DFT results

At the DFT-HSE06 level, B on Mg's site next to Na on Mg's site in MgO (Fm-3m) (charge +1, spin 1/2, about C1 symmetry) shows a total net spin on boron atoms of 0.00 electrons, a total net spin on magnesium atoms of -0.01 electrons, a total net spin on sodium atoms of 0.00 electrons and a total net spin on oxygen atoms of 1.01 electrons. According to DD-PBE0 on HSE06 geometries, the silicon-boron pair (SiC–BC) in C (Fd-3m) (charge state 0, total spin 1/2, approximate point group C3v) has a total net spin on boron atoms of 0.30 electrons, a total net spin on carbon atoms of 0.52 electrons and a total net spin on silicon atoms of 0.18 electrons. According to DFT-HSE06, the vacancy-magnesium pair (VN–MgB) in h-BN (measured cell parameters, net charge -1, electron spin 1/2, defect symmetry close to Cs) has a total net spin on boron atoms of 0.75 electrons, a total net spin on magnesium atoms of 0.09 electrons and a total net spin on nitrogen atoms of 0.16 electrons. According to DFT-HSE06, the chlorine-boron pair (ClC–BC) in 4H-SiC (P6_3mc) (4H crystal, complex on hexagonal (h) and cubic (k) carbon sites, Q = +1, electron spin 1/2, roughly Cs geometry) has a total net spin on boron atoms of 0.00 electrons, a total net spin on carbon atoms of 0.29 electrons, a total net spin on chlorine atoms of 0.02 electrons and a total net spin on silicon atoms of 0.69 electrons.